Computed values

| crystal | space group | theory | E_f (5 nm NP, from slabs relaxed by MLIP, not DFT) [eV atom⁻¹] |
|---|---|---|---|
| α-CuV2O6 | P-1 | r²SCAN+U+rVV10, with faces that a learned potential relaxed and DFT didn't | -1.915 |
| Hg2GeSiAs4 | I-4 | r²SCAN+rVV10, with faces that a learned potential relaxed and DFT didn't | 0.124 |
| intermetallic Hf₅GaSn₃ | P6₃/mcm | r²SCAN, with faces that a learned potential relaxed and DFT didn't | -0.237 |
| HfNbC (hafnium niobium carbide) | Pnma | r²SCAN, with faces that a learned potential relaxed and DFT didn't | -0.303 |